We ran HSE on triclinic C9H14ClNO4S2 in #2 and found that its calculated lowest direct bandgap is 4.85 eV and its bandgap calculated with spin–orbit coupling (SOC) is 4.77 eV.

When triclinic Bi7La2O14 in #1 is calculated with HSE, the calculated lowest direct bandgap is 1.34 eV and the bandgap calculated with spin–orbit coupling (SOC) is 1.17 eV.

We ran HSE on monoclinic TlVSe2O8 in #12 and found that its calculated lowest direct bandgap is 3.17 eV and its bandgap calculated with spin–orbit coupling (SOC) is 3.14 eV.

When cubic Sc2C3O9 in #199 is calculated with HSE, the calculated lowest direct bandgap is 6.59 eV and the bandgap calculated with spin–orbit coupling (SOC) is 6.58 eV.

When orthorhombic BiSr2BaNa3Sb2 in #38 is calculated with HSE, the calculated lowest direct bandgap is 1.35 eV, the bandgap calculated with spin–orbit coupling (SOC) is 1.02 eV and the calculated Eg^dir (with SOC) is 1.02 eV.

When orthorhombic AuNa3H4 in #31 is calculated with HSE, the calculated lowest direct bandgap is 2.77 eV, the bandgap calculated with spin–orbit coupling (SOC) is 2.69 eV and the calculated Eg^dir (with SOC) is 2.71 eV.

When cubic SnAmRa2O6 in #225 is calculated with HSE, the calculated lowest direct bandgap is 2.61 eV.

When monoclinic BiAc2Tl3S6 in #12 is calculated with HSE, the calculated lowest direct bandgap is 2.46 eV, the bandgap calculated with spin–orbit coupling (SOC) is 1.55 eV and the calculated Eg^dir (with SOC) is 2.00 eV.

We ran HSE on monoclinic CeBa2Cs3O6 in #12 and found that its calculated lowest direct bandgap is 0.36 eV.

We ran HSE on orthorhombic ZrK7P4 in #31 and found that its calculated lowest direct bandgap is 0.32 eV.

When orthorhombic CuPr4LiO8 in #65 is calculated with HSE (remark: 4f levels left out), the calculated lowest direct bandgap is 2.89 eV.

When trigonal NiBa3Sb2O9 in #164 is calculated with r2SCAN+U, the calculated lowest direct bandgap is 1.30 eV and the bandgap calculated with spin–orbit coupling (SOC) is 1.27 eV.

When hexagonal WTiMgBa3O9 in #186 is calculated with r²SCAN, the calculated lowest direct bandgap is 3.33 eV and the bandgap calculated with spin–orbit coupling (SOC) is 3.26 eV.

When monoclinic TiPu2Na3S6 in #12 is calculated with HSE, the calculated lowest direct bandgap is 1.64 eV.

We ran HSE on monoclinic Ho2CeCs3Te6 in #12 (remark: 4f levels left out) and found that its calculated lowest direct bandgap is 2.12 eV.

When orthorhombic Rb2S3 in #36 is calculated with HSE, the calculated lowest direct bandgap is 2.45 eV and the bandgap calculated with spin–orbit coupling (SOC) is 2.39 eV.

When tetragonal Fe2Ce2O3S2 in #139 is calculated with HSE, the calculated lowest direct bandgap is 0.46 eV.

When monoclinic Ti4Ba2O9F2 in #12 is calculated with r²SCAN, the calculated lowest direct bandgap is 3.10 eV.

We ran HSE on RbMnBi in P4/nmm and found that its calculated lowest direct bandgap is 1.09 eV.

When orthorhombic AuMgCuO4 in #74 is calculated with HSE, the calculated lowest direct bandgap is 1.93 eV, the bandgap calculated with spin–orbit coupling (SOC) is 1.42 eV and the calculated Eg^dir (with SOC) is 1.87 eV.

We ran HSE on tetragonal P4N4Br8 in #86 and found that its calculated lowest direct bandgap is 4.45 eV and its bandgap calculated with spin–orbit coupling (SOC) is 4.39 eV.

We ran GW (G0W0@r2SCAN) on AgCd2AlSe4 in I-42m and found that its calculated lowest direct bandgap is 2.05 eV, its quasiparticle residue at the top of the valence band is 0.77, its renormalisation factor Z at the conduction-band minimum is 0.81, its bandgap calculated with spin–orbit coupling (SOC) is 2.00 eV and its calculated Eg^dir (with SOC) is 2.00 eV.

When orthorhombic RuLa2N3 in #71 is calculated with HSE, the calculated lowest direct bandgap is 0.83 eV.

We ran HSE on trigonal UInHgBr6 in #163 and found that its calculated lowest direct bandgap is 1.34 eV.

We ran HSE on tetragonal MgRb3H5 in #140 and found that its calculated lowest direct bandgap is 4.10 eV and its bandgap calculated with spin–orbit coupling (SOC) is 4.04 eV.

When brannerite-type V2CdO6 is calculated with HSE, the calculated lowest direct bandgap is 3.74 eV and the bandgap calculated with spin–orbit coupling (SOC) is 3.68 eV.

We ran HSE on hexagonal Sn3Sr2O8 in #186 and found that its calculated lowest direct bandgap is 3.75 eV, its bandgap calculated with spin–orbit coupling (SOC) is 3.65 eV and its calculated Eg^dir (with SOC) is 3.75 eV.

When tetragonal NbGaO4 in #82 is calculated with GW (G0W0@r2SCAN), the calculated lowest direct bandgap is 7.68 eV, the quasiparticle residue at the top of the valence band is 0.76, the renormalisation factor Z at the conduction-band minimum is 0.87, the bandgap calculated with spin–orbit coupling (SOC) is 7.68 eV and the calculated Eg^dir (with SOC) is 7.68 eV.

We ran r2SCAN+rVV10 on monoclinic CH2ClF in #4 and found that its calculated lowest direct bandgap is 6.59 eV.

We ran HSE on monoclinic AuK2At in #11 and found that its calculated lowest direct bandgap is 1.55 eV, its bandgap calculated with spin–orbit coupling (SOC) is 1.40 eV and its calculated Eg^dir (with SOC) is 1.51 eV.

When monoclinic MgCaSi2O6 in #15 is calculated with HSE, the calculated lowest direct bandgap is 6.50 eV and the bandgap calculated with spin–orbit coupling (SOC) is 6.50 eV.

When monoclinic NiTiP2O8 in #11 is calculated with HSE, the calculated lowest direct bandgap is 4.18 eV.